Computed values

InGa3P3As (Amm2); GFN1-xTB (tight binding); mean atomic volume 23 A^3/atom
hexagonal TiPdGe (10-10) surface (P-62m), d_slab = 13.2 Å; r2SCAN; surface energy γ 1.7 J/m^2
hexagonal NaSnP (P63mc), neutral tin-on-sodium antisite defect, 24-atom supercell, elemental reference states; LAK (remark: doubtful: it includes the strain energy of another functional's geometry); energy of formation 2.5 eV
rhombohedral MgScGaO4 (11-20) surface (R3m), d_slab = 8.3 Å; PBE; theoretical minimum direct band gap 3.081 eV
rhombohedral GaAlPSb (11-20) surface (R3m), d_slab = 8.3 Å; r2SCAN; valence band maximum below the vacuum level 5.2 eV
rhombohedral ordered GaP0.5Sb0.5 (R3m), neutral gallium-on-antimony antisite defect (site 1 of 2), 32-atom supercell, elemental reference states; PBE (remark: doubtful); energy of formation 0.5 eV
rammelsbergite (NiAs2) (Pnnm), Cu substituting for Ni, 1 in 8; r2SCAN; lattice parameter b 5.790 angstrom; average distance from the dopant site to its 6 nearest neighbors 2.441 angstrom; ΔV/V (per-atom volumes) 1.247 %
tetragonal NaInTe2 (101) surface (I4/mcm), d_slab = 10.8 Å; PBEsol+D3(BJ) (remark: doubtful: it includes the strain energy of another functional's geometry); surface energy γ 0.7 J/m^2